Simulation summary

We ran DFT-r2SCAN on substitutional Ge on the Ta site in amorphous Ir45Ta55 (arithmetic mean over sites) (remark: a learned potential made the glass) and found that its q_Bader(Ge) is -0.39 e, its VB(Ge) is 14.9 Å3, its magnetic moment per Ge atom is 0 μB and its d_min(Ge–X), X = any neighbouring atom is 2.58 angstrom.